{"compound": "4H-SiC", "system": "H–Be defect pair (H_i–Be_Si), 4H polytype, charge -1, on the Si site with 4 C at 1.89 to 1.90 Å, atom: Be with 1 H at 1.57 Å and 3 C at 1.79 to 1.80 Å, part of the defect", "method": "PBEsol ΔSCF on r2SCAN geometries", "remark": "such values missed their lab check, which had only other elements", "Be 1s XPS chemical shift vs. Be on the Si site (q = -2) [eV]": 0.93}
{"compound": "Ga1 N1", "system": "Be–As defect pair (Be_i–As_N), charge +2, atom: Be with 3 N at 1.71 Å and 6 Ga at 2.27 to 2.59 Å, part of the defect", "method": "r2SCAN ΔSCF", "remark": "such values missed their lab check, which had only other elements", "Be 1s XPS chemical shift vs. Be on the Ga site (q = -1) [eV]": 2.97}